Calculations on the (100) face of BaPd$_{2}$InGe (P4/nmm, #129) (4.5 Å film) with PBEsol+DMFT yield a computed E$_{gap}$ of 0.0 eV.
Calculations on a neutral vacant Ga site (site 2 of 5) in Ga$_{5}$AlP$_{2}$As$_{4}$ (P3m1, #156) (36-atom cell) with r²SCAN yield a computed largest gap near E$_{F}$ of 1.117 eV and a computed energy gap between occupied and unoccupied states of 0.000 eV.
Calculations on the (100) face of YTaGe (P4/nmm, #129) (8.0 Å film) with vdW-DF3-opt1 (remark: doubtful: it includes the strain energy of another functional's geometry) yield a surface energy σ of 2.0 J/m².
Calculations on Sc$_{4}$Te$_{5}$Se (C2, #5) with GGA-PBEsol yield a mean atomic volume of 28 Å³/atom.
Calculations on a substitutional Pb impurity at the Si site (4-fold site) in La$_{2}$Pt$_{4}$AlSi$_{3}$ (C222, #21) (1 in 9) with BLYP (remark: doubtful: it includes the strain energy of another functional's geometry) yield an energy of substitution of 1.3 eV.
With HSE, we obtain for a neutral Si vacancy (7-fold site) in Y3GaSi3 (Imm2) (35-atom cell, from the pure elements) (remark: doubtful: it includes the strain energy of another functional's geometry) a defect formation energy of 2.4 eV.
Calculations on MgNb3O8 (Cm) with optB86b-vdW (remark: doubtful: it includes the strain energy of another functional's geometry) yield a formation energy of -2.9 eV per atom.
With SG4, we obtain for the (001) face of CsHg$_{2}$GaSe$_{4}$ (I222, #23) (13.7 Å film) an ionisation energy of 5.4 eV.
Calculations on a neutral O interstitial in CrMn$_{2}$C (Cmcm, #63) (24-atom cell) with r²SCAN yield a largest displacement magnitude among host-lattice atoms of 2.321 Å.
With PBEsol+D3(BJ), we obtain for the (010) face of HgZn$_{4}$SeTe$_{4}$ (Cm, #8) (8.6 Å film) a computed minimum direct energy gap of 1.510 eV.
With r²SCAN, we obtain for W substituting for Hf in HfTa2NbC4 (R3m) (1 in 4) a near-Fermi-level density of states (DOS, window half-width ≈ 0.4 eV) of 0.301 states/eV per atom.
With r²SCAN, we obtain for a substitutional W impurity at the Nb site in PdNb$_{2}$S$_{6}$ (C2/m, #12) (1 in 6) (remark: doubtful: it includes the strain energy of another functional's geometry) an energy of substitution of 1.8 eV.
Calculations on Pb$_{2}$SeTe (I4$_{1}$/amd, #141) with r²SCAN yield an a-axis lattice constant of 6.378 Å, a unit cell dimension c of 12.69 Å, a crystal density of 7.987 g/cm^3, an average nearest-neighbour interatomic distance of 3.089 Å and an average distance d$_{avg}$ from Pb to the 6 nearest atoms of 3.185 Å.
With GGA-PBEsol, we obtain for a substitutional Eu impurity at the Al site (site 2 of 3) in Ga$_{5}$Al$_{3}$N$_{8}$ (R3m, #160) (11.1% Eu) a total spin moment per cell of 6 Bohr magnetons and a max. atomic spin moment m$_{s}$ of 6.057 Bohr magnetons.
With vdW-DF-cx, we obtain for Zr3Zn3N (Fd-3m) a near-Fermi-level density of states (DOS, window half-width ≈ 0.4 eV) of 0.656 states/eV per atom.
Calculations on the (010) surface of GaAlBAs3 (Cm) (7.5 Å film) with r²SCAN+rVV10 yield a surface energy σ of 0.9 J/m².